First-principles data

formula, space group, case, functional, volume [Å³ per atom]
KY2AgO4, C2/m, -2.4% biaxial strain in the (010) plane, DFT (PBEsol), 14.3